Computed values

[r²SCAN (on a learned potential's structures, which DFT didn't relax again where its forces were small, with any size correction from that potential's own relaxations)] chalcopyrite MgSiN2, ion: Mg, by: vacancy, directions: 1: migration energy for vacancy-mediated Mg diffusion along the most favorable pathway = 0.36 eV